First-principles data

Calculations on Sb substituting for Te (site 2 of 2) in a sheet of Ge4Te3Se (16.7% Sb) with LAK (remark: doubtful: the moment doesn't fit the electron count, so bands are partly filled on this k-mesh) yield a calculated widest gap near the Fermi level of 0.353 eV and a calculated gap between filled and empty levels of 0.000 eV.

Calculations on a P substitutional on Si (P$_{Si}$) (site 2 of 5) in monoclinic C4 Ge1 Si5 [Cm, monoclinic] (1 in 15) with GGA-PBE yield a density of states within about 0.4 eV of the Fermi level of 0.137 states/eV per atom.

With revTPSS, we obtain for a Sn substitutional on Ni (Sn$_{Ni}$) in pyrite-type NiS$_{2}$ (1 in 8) a density of states within about 0.4 eV of the Fermi level of 0.685 states/eV per atom.

Calculations on monoclinic Ge1 Si1 Ti2 [C2/m, monoclinic] with LDA (remark: doubtful: it includes the strain energy of another functional's geometry) yield a formation energy of -0.58 eV/atom.